{"compound": "Ti4CrWAl2Ga2", "space_group": "Pm, no. 6", "system": "4/4 SL", "method": "r²SCAN", "near-Fermi-level density of states (DOS, window half-width ≈ 0.4 eV) [states/eV per atom]": 0.604, "spin polarisation near the Fermi level [%]": -16.82}
{"compound": "ordered HfTa0.5Nb0.5Si", "space_group": "Pma2, no. 28", "system": "1/1 SL", "method": "LDA", "near-Fermi-level density of states (DOS, window half-width ≈ 0.4 eV) [states/eV per atom]": 0.543}